| Formula | Symmetry | System | Theory | Remark | ΔE_f [eV per atom] |
|---|---|---|---|---|---|
| Hf3S2Se2Te2 | P3m1 | - | rev-vdW-DF2 | doubtful: it includes the strain energy of another functional's geometry | -1.28 |
| Li2AlRhO4 | P2/m | - | GGA-PBEsol | - | -2.03 |
| ordered Sc0.5Al0.5BN2 | Pm | - | PET-MAD-S 1.6 (machine-learned potential) | - | -1.16 |
| KRuF6 | R-3 | - | HSE06 | - | -2.27 |
| BaH4O2BrCl | Cm | - | MACE-MPA-0 (machine-learned potential) | - | -1.62 |
| ordered Hf0.5Ti0.5SnC2 | P3m1 | - | r2SCAN+D3(BJ) | - | 0.19 |
| CdRhPdZn | F-43m | - | WC | - | -0.33 |
| CaAg2Te2 | P-3m1 | - | PET-OMAD-S (machine-learned potential) | - | -0.66 |
| Sr2BaCd | P4mm | - | HSE06 | - | -0.15 |
| YScIn2N4 | I4/mmm | - | GGA-PBEsol | - | -0.83 |
| InB3Sb4 | Cm | - | r²SCAN | - | 0.40 |
| InGaTe3 | Cmc21 | - | r2SCAN+rVV10 | - | -0.37 |
| BaLaNi2As2 | P-3m1 | - | LDA | doubtful: it includes the strain energy of another functional's geometry | -0.91 |
| ordered Ga0.5Al0.5As | P21/m | - | PET-OMAD-S (machine-learned potential) | - | -0.19 |
| NiCu2Al | I4/mmm | - | GGA-PBEsol | - | -0.28 |
| ordered NaMgSb0.5As0.5 | P4/nmm | 2:2 superlattice | PET-OMat-S (machine-learned potential) | - | -0.56 |
| SrIrAl4Si2 | P4/mmm | - | r2SCAN+SOC | - | -0.61 |
| Ba4Pt | Pm-3m | - | GGA-PBEsol | - | -0.35 |
| MgHfIrIn | F-43m | - | PET-OMAD-S (machine-learned potential) | - | -0.40 |
| Ti4C2GeCd | P-6m2 | - | SevenNet-l3i5 (machine-learned potential) | - | -0.74 |
| MgNi3B | Pm-3m | - | HSE06 | doubtful: it includes the strain energy of another functional's geometry | -0.25 |
| SrTa2O6 | C2/m | - | MACE-MPA-0 (machine-learned potential) | - | -3.18 |
| Fr3CsPt2H4 | Amm2 | - | HSE06 | - | -0.32 |
| ordered Cd0.25Zn0.75O | P-4m2 | - | SCAN | doubtful: it includes the strain energy of another functional's geometry | -1.51 |